First-principles data

MgCu₆Zn₅ (C2/m) | DFT-r2SCAN | heat of formation -0.10 eV per atom